Computed values

1. BN [F-43m], interstitial B, charge 0, spin 1/2, about C2v symmetry, nucleus: B with 4 N at 1.52 to 1.57 Å, 3.55 Å from the atom with the most spin, mean of 4 alike: DD-PBE0 on HSE06 geometries isotropic ¹¹B hyperfine coupling constant 4.48 MHz, axial part b of the boron-11 hyperfine tensor (where A∥ = a + 2b) 0.80 MHz, C_Q(¹¹B) 0.26 MHz, net spin within the atom's Voronoi cell 0.005 electrons